Computed values

formula  space group  system  theory  surface energy σ [J m⁻²]
Sr3PbTe4(110) surface  P4/mmm  slab thickness = 13.1 Å  r2SCAN+rVV10  0.4